DFT results

We ran DFT (r2SCAN) on YMg8Cu4 (301) (I4/mmm, #139) and found that its surface formation energy is 1.06 J/m2.
When Cu16Hg7RhSi8Te24S8 (Cm) is calculated with r2SCAN+rVV10, the highest magnetic moment on any atom is 0.50 μ_B, the spontaneous magnetization is 0.00 T and the E(lowest non-FM order) − E(FM) is -6 meV per magnetic atom.
We ran r2SCAN+rVV10 on Sr3Ta4O12 (Im-3, #204) and found that its volume per atom is 13.3 Å3/atom.
When AgCd2GaS4 (I-42m, #121) is calculated with hybrid DFT (HSE06), the formation energy is -0.71 eV atom⁻¹.
We ran band alignment in G0W0 (on r2SCAN's bands) on scheelite calcium tungstate (001) and found that its E_vac − E_VBM at the G0W0 level is 9.10 eV and its E_vac − E_CBM (G0W0, most stable face) is 2.57 eV.
When Cu12AuO4(PO4)3 (Cm, #8) is calculated with DFT (r2SCAN), the computed band gap is 0.00 eV.
When GdTiSbO6 (P312) is calculated with DFT (r2SCAN), the ρ is 6.10 g/cm³, the energy above the convex hull of competing phases is 15 meV atom⁻¹ and the E_coh is 5.95 eV atom⁻¹.
We ran DFT (r2SCAN) on a neutral nitrogen monovacancy (V_N) in La5Zr3N8 (R-3m, #166) (N-rich conditions) and found that its energy of formation is 3.40 eV.